DFT results

orthorhombic GeSn2SiO8 (Imm2) was studied in PBE (remark: doubtful: the cell and its end members may not have kept one structure), where its energy of mixing from GeSi3O8 and GeSn3O8 in the Immm structure equals 62.03 meV/atom.